DFT results

r2SCAN meta-GGA run on GaAl5As2Sb4 (P3m1) finished: unit-cell edge length a = 4.235 Å, unit-cell parameter c = 20.94 Å
r2SCAN meta-GGA run on BaAg2IrF8 (P2/m) finished: unit-cell edge length a = 4.437 Å, cell parameter along the b axis = 7.722 Å, unit-cell parameter c = 5.519 Å